Computed values

## amorphous Si3N4 with surface densities of 4.3 NH2 and 4.3 NH per nm², reaction N-H* + MoCl5 → N-MoCl4* + HCl at a full inhibitor layer of benzenethiol (bound by PhSH + NH2* → C6H5S* + NH3; 3.4 per nm²), less one molecule per cell,, cell footprint 1.16 nm², gas pressure set to 10 Pa
transition-state theory on rev-vdW-DF2//r²SCAN+rVV10 results
remark: not checked against measurements; from a constrained structure, not a true saddle; its edge-sharing tetrahedra may be unusually reactive; one patch of a glass that a learned potential made; the slab has a lower form; with estimated vibrations
log10(net TOF / s⁻¹) at 250 °C, without competing reactions: 3.6
log10(net TOF / s⁻¹) at 400 °C, without competing reactions: 2.5
log10(net TOF / s⁻¹) at 550 °C, without competing reactions: 1.7

## methyl-functionalized amorphous SiO2 (model of SiOCH) with 2.8 Si-CH3/nm² and 1.4 OH/nm², reaction [C4H7O2]* + Ru(EtCp)2 → EtCp* + [C4H7O2]Ru(EtCp) (Ru(EtCp)2 = bis(ethylcyclopentadienyl)ruthenium) at a full inhibitor layer of butanoic acid (bound by nPrCOOH + OH* → C4H7O2* + H2O; 0.7 per nm²), cell footprint 1.45 nm², gas pressure set to 10 Pa
transition-state theory on optB88-vdW//r²SCAN+rVV10 results
remark: not checked against measurements; a higher saddle may lie on the way; from a constrained structure, not a true saddle; one patch of a glass that a learned potential made; the slab may have a lower form; with estimated vibrations
log10(net TOF / s⁻¹) at 150 °C, without competing reactions: -28.3
log10(net TOF / s⁻¹) at 250 °C, without competing reactions: -22.1
log10(net TOF / s⁻¹) at 350 °C, without competing reactions: -18.1

## bare W(110), reaction [C4H10O3P]H* + MoOCl4 → [C4H10O3P]MoOCl3* + HCl at a full inhibitor layer of butylphosphonic acid (bound by BuPO3H2 → PC4H10O3* + ½ H2; 5.4 per nm²), 1.48 nm² cell, gas at 10 Pa
transition-state theory on r²SCAN+rVV10 results
remark: not checked against measurements; each molecule is taken to wait as the bound ion; from a constrained structure, not a true saddle; its electronic state is in doubt; the adsorbed precursor is ionized, so this holds only at about one per cell; the final products' energy is unknown; with estimated vibrations
log10(net TOF / s⁻¹) at 250 °C, without competing reactions: -19.9
log10(net TOF / s⁻¹) at 400 °C, without competing reactions: -12.8
log10(net TOF / s⁻¹) at 550 °C, without competing reactions: -8.3

## bare Ru(0001), reaction Ru(tmm)(CO)3 → Ru(tmm)(CO)2* + CO* (Ru(tmm)(CO)3 = tricarbonyl(trimethylenemethane)ruthenium) at a full inhibitor layer of (dimethylamino)trimethylsilane (bound by SiMe3(NMe2) → SiC5H14N* + ½ H2; 1.9 per nm²), 1.57 nm² cell, gas at 10 Pa
transition-state theory on optB88-vdW//r²SCAN+rVV10 results
remark: not checked against measurements; from a constrained structure, not a true saddle; the inhibitors move aside, over an unknown barrier; the top may be a constrained point on the way into the layer; with estimated vibrations
log10(net TOF / s⁻¹) at 150 °C, without competing reactions: -10.0
log10(net TOF / s⁻¹) at 250 °C, without competing reactions: -8.4
log10(net TOF / s⁻¹) at 350 °C, without competing reactions: -7.3

## clean (110) surface of molybdenum, reaction MoCl5 → MoCl4* + Cl* at a full inhibitor layer of 1-octanethiol (bound by OctSH → C8H17S* + ½ H2; 5.9 per nm²), less one molecule per cell,, cell footprint 1.54 nm², gas pressure set to 10 Pa
transition-state theory on optB88-vdW//r²SCAN+rVV10 results
remark: not checked against measurements; each molecule is taken to wait as the bound ion; from a constrained structure, not a true saddle; its electronic state is in doubt; the adsorbed precursor is ionized, so this holds only at about one per cell; the inhibitors move aside, over an unknown barrier; the reference layer relaxed to a lower form; the top may be a constrained point on the way into the layer; with estimated vibrations
log10(net TOF / s⁻¹) at 250 °C, without competing reactions: 1.5
log10(net TOF / s⁻¹) at 400 °C, without competing reactions: 1.1
log10(net TOF / s⁻¹) at 550 °C, without competing reactions: 0.8

## bare amorphous Al2O3, reaction Ru(EtCp)2 → Ru(EtCp)* + EtCp* (Ru(EtCp)2 = bis(ethylcyclopentadienyl)ruthenium), 1.11 nm² cell, gas at 10 Pa
transition-state theory on r²SCAN+rVV10 results
remark: this method missed its lab check on sticking probabilities; includes a rearrangement of the surface; one patch of a glass that a learned potential made; the product can fall back, so it assumes a further step that takes 1 s; the saddle covers only part of the step
log10(net TOF / s⁻¹) at 150 °C, without competing reactions: -19.7
log10(net TOF / s⁻¹) at 250 °C, without competing reactions: -16.0
log10(net TOF / s⁻¹) at 350 °C, without competing reactions: -15.3
log10(net TOF / s⁻¹) at 450 °C, without competing reactions: -15.0

## TiN(100) (clean surface), reaction Mo(C6H6)2 → C12H11Mo* + H* (by C-H scission, on the surface's metal atoms) at a full inhibitor layer of butanethiol (bound by BuSH → C4H9S* + ½ H2; 5.6 per nm²), less one molecule per cell,, cell footprint 1.78 nm², gas pressure set to 10 Pa
transition-state theory on r²SCAN+rVV10 results
remark: not checked against measurements; a spectator ligand has slipped on or left its metal; a structure isn't fully relaxed; assumes that the H is carried off; no saddle was found; other bonds change too; the inhibitors move aside, over an unknown barrier; the products lie above the transition state; the reference layer relaxed to a lower form; with estimated vibrations
log10(net TOF / s⁻¹) at 150 °C, without competing reactions: -34.5
log10(net TOF / s⁻¹) at 250 °C, without competing reactions: -27.9
log10(net TOF / s⁻¹) at 350 °C, without competing reactions: -23.4

## clean (111) surface of copper, reaction [C4H9S]* + Hf(MeCp)2Me(OMe) → Me* + [C4H9S]Hf(MeCp)2(OMe) (Hf(MeCp)2Me(OMe) = methoxo(methyl)bis(methylcyclopentadienyl)hafnium) at a full inhibitor layer of butanethiol (bound by BuSH → C4H9S* + ½ H2; 6.1 per nm²), less one molecule per cell,, cell footprint 1.48 nm², gas pressure set to 10 Pa
transition-state theory on r²SCAN+rVV10 results
remark: not checked against measurements; from a constrained structure, not a true saddle; the final products' energy is unknown; with estimated vibrations
log10(net TOF / s⁻¹) at 150 °C, without competing reactions: -43.9
log10(net TOF / s⁻¹) at 250 °C, without competing reactions: -36.1
log10(net TOF / s⁻¹) at 350 °C, without competing reactions: -30.9

## a-HfO2 with an OH site density of 6.7 sites/nm², reaction O-H* + HfCl4 → O-HfCl3* + HCl at a full inhibitor layer of iodoethane (bound by EtI → C2H5* + I*; 1.7 per nm²), less one molecule per cell,, cell footprint 1.19 nm², gas pressure set to 10 Pa
transition-state theory on ωB97M-V//r²SCAN+rVV10 results
remark: not checked against measurements; one patch of a glass that a learned potential made; with estimated vibrations
log10(net TOF / s⁻¹) at 150 °C, without competing reactions: -6.7
log10(net TOF / s⁻¹) at 250 °C, without competing reactions: -2.9
log10(net TOF / s⁻¹) at 350 °C, without competing reactions: -0.3